Calculated properties

We ran DFT (PBEsol) on Au2CoSn in No. 216 and found that its lowest zone-center optical phonon frequency (negative if imaginary) is 92.73 cm^-1.